DFT results

compound  symmetry  case  theory  remark  result  expt.
Au1 Cu2 In1 S4  I-42m  V_Cu^{0} center, 32-atom supercell  r²SCAN  doubtful: the average over energy may be far from the value at the Fermi level itself, and can even change the other way  density of states within about 0.4 eV of the Fermi level 0.610 states/eV per atom  -
Y2CrFe  R3m  -  HSEsol  -  density of states within about 0.4 eV of the Fermi level 0.752 states/eV per atom  -
V3C2Si  P63/mmc  neutral C vacancy, 48-atom cell  r²SCAN  -  density of states within about 0.4 eV of the Fermi level 0.630 states/eV per atom  -
C1 Ge1 Y3  Cmcm  -  MS-PBEl  -  density of states within about 0.4 eV of the Fermi level 0.702 states/eV per atom  -
Pt5 Rh1 Y2  Pbam  H_i^{0} center, 32-atom supercell  GGA-PBEsol  -  density of states within about 0.4 eV of the Fermi level 0.714 states/eV per atom  -
ZrTiSe4  P2/m  Na substituting for Ti, 12.5% Na  HSE  -  density of states within about 0.4 eV of the Fermi level 0.221 states/eV per atom  -
Co1 Fe2 Ge1  F-43m  Zr_Co center, 1 out of 8  r²SCAN  -  density of states within about 0.4 eV of the Fermi level 0.595 states/eV per atom; spin polarisation near the Fermi level -37.80 %; largest spin moment on one atom 2.943 μB  -
Al3 Ca3 Ge2 Zn1  P-62m  V_Ca^{0} center, 27-atom supercell  WC  -  density of states within about 0.4 eV of the Fermi level 0.283 states/eV per atom  -
C1 Fe2 La1 Si2 Y1  Cm  -  SCAN  -  density of states within about 0.4 eV of the Fermi level 0.457 states/eV per atom  -
Al1 Mn1  Pm-3m  -  GGA-PBEsol  -  density of states within about 0.4 eV of the Fermi level 0.977 states/eV per atom; spin polarisation near the Fermi level -76.58 %; largest spin moment on one atom 1.832 μB  Al1 Mn1 (τ, P4/mmm): ordered moment 1.94 μB (for Mn)
LaTiAlGe2  I-4m2  -  HSEsol  -  density of states within about 0.4 eV of the Fermi level 0.502 states/eV per atom  -
Cr5 V3  Cmmm  -  HISS  doubtful: it relaxed to a cell whose proportions differ from the given one's by over 8%  density of states within about 0.4 eV of the Fermi level 0.495 states/eV per atom  -
Au6 La5 Sr1  C2/m  -  WC  -  density of states within about 0.4 eV of the Fermi level 0.843 states/eV per atom  -
TiAlNb2C4  P-1  neutral Ti vacancy, 32-atom cell  LDA  -  density of states within about 0.4 eV of the Fermi level 0.290 states/eV per atom  -
Bi1 La1 O6 Ru2  R3  -  r²SCAN  -  density of states within about 0.4 eV of the Fermi level 0.738 states/eV per atom  -
In1 S6 Ti3  P-3m1  O_S center (site 1 of 3), 1 out of 24  rVV10  -  density of states within about 0.4 eV of the Fermi level 0.429 states/eV per atom  -
Au3 Ba4 Zn1  Pmm2  -  r²SCAN  -  density of states within about 0.4 eV of the Fermi level 0.745 states/eV per atom  -
CuAl2-type Ta2Ni  -  Au_Ni center, 1 out of 8  SG4  -  density of states within about 0.4 eV of the Fermi level 0.895 states/eV per atom  -
MgAgSe2O6  C2/m  I substituting for Se, 1 in 6  mBEEF  -  density of states within about 0.4 eV of the Fermi level 0.210 states/eV per atom  -
Ag1 Ge2 Nb1  P4/nmm  -  HSE  -  density of states within about 0.4 eV of the Fermi level 0.250 states/eV per atom  -
Ga1 In2 Mg5  C2/m  V_Ga^{0} center, 32-atom supercell  LDA  -  density of states within about 0.4 eV of the Fermi level 0.384 states/eV per atom  -
TaWMo3S10  Cm  -  r²SCAN  -  density of states within about 0.4 eV of the Fermi level 0.220 states/eV per atom  -
Al1 Ga1 Rh1 Ru1 Ta2  Amm2  -  HSE  -  density of states within about 0.4 eV of the Fermi level 0.328 states/eV per atom; energy of mixing from Ta2Rh2GaAl and Ta2Ru2GaAl in the P-6m2 structure -18.07 meV/atom  -
Hf3 Ru4 Ta1  P4/mmm  V_Ru^{0} center (14-fold site), 32-atom supercell  r²SCAN  doubtful  density of states within about 0.4 eV of the Fermi level 0.417 states/eV per atom  -